First-principles data

BiOI on WSi2N4 by r2SCAN+rVV10 with HSE06 band edges (remark: this method failed a lab check: barrier for holes) → valence band offset (WSi₂N₄ relative to BiOI) 1.112 eV